Within r²SCAN, MoP2 (molybdenum diphosphide) (C2/m, no. 12) (-1.5% biaxial strain in the (001) plane) is found to have a N(E) within ~0.2 eV of EF of 0.194 states/eV per atom, a strain energy Es of 7.493 meV/atom and a mean biaxial stress (tension positive) of -5.746 GPa. Zr2InGa intermetallic (P4/mmm, no. 123) was studied in r²SCAN, where its N(E) within ~0.2 eV of EF equals 0.613 states/eV per atom and its average Fermi velocity equals 4.497 10⁵ m/s.